First-principles data

At the HSEsol level, ZrPtPdZn (Imm2) (at the lattice parameters of ZrPtNiZn) shows a calculated Eg of 0.00 eV. At the MACE-MPA-0 (machine-learned potential) level, LaSc3S4 (Pm-3m) (-1.5% biaxial strain in the (001) plane) shows a strain-induced change in total energy of 6.516 meV atom⁻¹ and an average in-plane stress (σxx + σyy)/2 (tensile > 0) of -3.582 GPa. According to PET-OMat-S (machine-learned potential), TaRh2 (Cmmm) has an atomic volume of 15.2 Å3/atom. According to MACE-MPA-0 (machine-learned potential), BeInAlTe4 (I-4) has an atomic volume of 31.7 Å3/atom. At the DFT-PBEsol level, Y3ScO (Pm-3m) shows a D(E) averaged from about 0.2 eV below to about 0.2 eV above EF of 1.166 states/eV per atom, a Voigt–Reuss–Hill shear modulus of 30.48 GPa, a Hill-averaged Young's modulus of 80.12 GPa, an elastic stiffness constant C11 of 90.02 GPa, an elastic stiffness constant C12 of 62.93 GPa and an elastic stiffness constant C44 of 51.98 GPa. At the DFT-PBEsol level, Ti2NiPd2 (Cm) shows a crystallographic density Dx of 8.652 g/cm3, an average nearest-neighbor distance of 2.598 Å, a cell parameter a of 8.568 Å, a unit-cell parameter b of 3.660 Å, a unit-cell parameter c of 6.150 Å and a cell angle beta (conventional cell) of 133.0 deg. At the r²SCAN+rVV10 level, Pd4Pt2Ge3 (Amm2) (remark: doubtful: it includes the strain energy of another functional's geometry) shows a mixing energy relative to Pt2Ge and Pd2Ge in the P-62m structure of -40.24 meV atom⁻¹. At the SOGGA level, MgBe3Se4 (P-43m) shows a harmonic mean of the directional hole effective masses of 0.423 m_0, a Voigt–Reuss–Hill shear modulus of 33.43 GPa, a Hill-averaged Young's modulus of 86.61 GPa, a maximum phonon frequency at Γ (simulation cell) of 545.6 cm^-1, a mixing energy relative to MgSe and BeSe in the F-43m structure of 72.97 meV atom⁻¹ and a Poisson's ratio from the Hill-averaged bulk and shear moduli of 0.295.